Q: What does HSE12s give for a nanosheet of MoS3SeW (space group P2/m) (layer number N = 1)?
A: The computed smallest direct gap is 2.077 eV.

Task: estimate the PBEsol result for a (100) slab of CdMg2O4Zn (space group I-42m) (film 4.7 angstroms in thickness).
Answer: ionization potential 5.9 eV

Q: What does r²SCAN+SOC give for AgAuTa3 (space group I4mm)?
A: The density of states within about 0.4 eV of the Fermi level is 0.574 states/eV per atom and the energy of mixing from Ta3Ag2 and Ta3Au2 in the I4/mmm structure is -5.886 meV/atom.

Task: estimate the AM05 result for a (11-20) slab of Mg2Pb3S3Se2 (space group R3m) (film 8.1 angstroms in thickness) (remark: doubtful: the cells may differ in a second way, such as a distortion that only some of them made, so their differences needn't come from the stated change).
Answer: electron affinity 3.1 eV